YZnPO (R-3m) by a fit to the RPA's screening (on r²SCAN's bands) => inverse range of the dielectric screening 1.34 Å⁻¹
In3GaAs4 (P-43m), (210) surface by r²SCAN+rVV10 => surface formation energy 0.6 J/m2
Zr₅TaC₆ (C2/m) by r2SCAN => r2SCAN plasma frequency 4.46 eV, 300 K resistivity of 8-nm-wide square nanowires calculated with the r²SCAN functional 41.8 micro-ohm cm, phonon-limited resistivity at 77 K from the Ziman formula (r2SCAN) 1.33 micro-ohm cm, τ_Drude(300 K) 14.0 fs, r2SCAN phonon-limited TCR at 300 K 0.491 % per K, resistivity anisotropy ρ_max/ρ_min (r2SCAN) 1.07
forsterite (Mg₂SiO₄) by a fit to the RPA's screening (on r²SCAN's bands) => inverse range of the dielectric screening 1.44 Å⁻¹
chalcopyrite CuAlS₂, temperature: 300 by Boltzmann equation in PBEsol => directionally averaged lattice thermal conductivity κ_l at 300 K from the phonon BTE with PBEsol force constants 8.16 W/m-K, phonon thermal conductivity κ_ph in the direction where it is lowest, from the Boltzmann equation with the PBEsol functional at 300 K 8.02 W/m-K, PBEsol-BTE phonon thermal conductivity anisotropy factor (maximum/minimum) at T = 300 K 1.05, average phonon linewidth-to-frequency ratio at 300 K from the Boltzmann transport equation with PBEsol 2.29 %, κ_C/(κ_P + κ_C) at T = 300 K (PBEsol phonon BTE) 1.47 %
FeSi₄P₄ (P1) by r²SCAN+rVV10 => bulk modulus 123 GPa
Na2MnO3 (C2/m) by HSE06 => birefringence at 248 nm from the HSE06 band structure 0.327, HSE06 refractive index at 248 nm 2.15
Zn2SnSiSb4 (I-4), temperature: 300, mass of: Zn, mass: 121.8 by Boltzmann equation in r²SCAN, with Zn's mass set to 121.8 => average lattice thermal conductivity at 300 K (BTE, r2SCAN) with the atomic mass of one element changed 8.34 W/m-K, maximum directional κ_L at 300 K from the r2SCAN phonon Boltzmann transport equation with one element's mass modified 8.68 W/m-K, lowest directional κ_L at 300 K (r2SCAN, phonon BTE, mass of one element altered) 7.67 W/m-K, ratio of κ_ph along the most conductive direction to that along the least conductive at 300 K with one element assigned a different mass (Boltzmann transport, r²SCAN meta-GGA) 1.13, r2SCAN BTE isotope-pure κ_ph at T = 300 K, averaged over directions, with one element assigned a different mass 8.56 W/m-K, mean relative phonon linewidth at 300 K (BTE, r2SCAN, one element's mass changed) 0.93 %
Na₅AsSe₄Br₂ (Amm2) by HSE06 => computed energy gap 2.2 eV
K₂PbO₃ (Cmc2₁) by HSE06 => computed minimum direct energy gap 2.80 eV
LiNb₁₀O₁₈ (P2₁/c) by r2SCAN => cell volume per atom 12 Å^3/atom
CaLa4Si3O13 (P63) by r2SCAN => bulk modulus 122 GPa
SrCu₂O₂ (I4₁/amd) by r²SCAN+U => four-phonon scattering fraction for heat-carrying modes at 300 K from the Boltzmann transport equation with r2SCAN+U 19.7 %
Sc₂GeTe₄ (C2/m) by r2SCAN => minimum Grüneisen parameter of zone-center modes above 50 cm⁻¹ 0.10, mode Grüneisen parameter γ_i for the highest zone-centre optical mode 0.76, frequency shift per unit pressure of the highest Gamma-point phonon 4.50 cm⁻¹ per GPa, highest zone-centre vibrational wavenumber excluding the longitudinal-optical (LO) shift 242 cm⁻¹, pressure coefficient of the highest-frequency Raman mode 5.25 cm⁻¹ per GPa, bulk modulus under hydrostatic pressure 41 GPa
InTi4N3 (P63/mmc) by r2SCAN => lowest intraband plasma frequency over all polarization directions 1.64 eV, maximum directional plasma frequency ω_p,max 1.90 eV, Drude plasma frequency for E ∥ a 1.64 eV, plasma frequency for light polarized along b 1.64 eV, ħω_p,c 1.90 eV, v_F (rms) 2.50 10⁵ m/s
Zr₁₂Tl₃Sn (Im-3m) by r2SCAN => cell volume per atom 22 Å^3/atom
La₄SnBi₂ (100) surface (I-42d) by PBEsol => surface formation energy 0.9 J/m2
AgZnGaTe₃ (Cm) by r²SCAN+rVV10 => κ_L along the highest-κ direction at 300 K (r2SCAN, BTE) 3.45 W/m-K
LaSbO4 (Pbcn) by Boltzmann equation in r²SCAN => off-diagonal share of the lattice thermal conductivity at 300 K from r2SCAN Boltzmann transport 10.58 %, lattice thermal conductivity anisotropy ratio κ_max/κ_min at 300 K (BTE, r2SCAN) 1.53, lowest directional κ_L at 300 K (r2SCAN, phonon BTE) 2.23 W/m-K, r2SCAN BTE mode-averaged phonon linewidth normalized by frequency at 300 K 1.74 %, isotropic average of the lattice thermal conductivity at 300 K at the r2SCAN level 2.81 W/m-K
AgIn3As2S2 (P-4m2), gap: HSE06, wavelength: 589, thickness: 500 by r²SCAN+rVV10 => computed Kane parameter E_p for the transition across the lowest direct bandgap 4.38 eV
Ba₇Nb₄MoO₂₀ (P3m1) by r²SCAN+rVV10 => density 5.93 g/cc, E_hull (compound itself excluded from the hull) 16 meV/atom, cohesion energy 6.47 eV per atom
Cs₃BS₃ (P2₁/c) by HSE06 => computed energy gap 3.5 eV
ordered ZnSe₀.₂₅S₀.₇₅ (P-43m) by r²SCAN+rVV10 => maximum acousto-optic figure of merit M_2 for longitudinal waves 2.73 10⁻¹⁵ s³/kg, maximum Brillouin figure of merit n⁷p²/(ρv) 61.0 10⁻⁹ m² s/kg, pressure coefficient of the mean refractive index -0.17 10⁻³ per GPa, maximum stress-optic coefficient 19.51 per TPa
La₄GaSi₃ (Pmm2) by r2SCAN => modulus of rigidity (G) 42 GPa, Young's modulus 104 GPa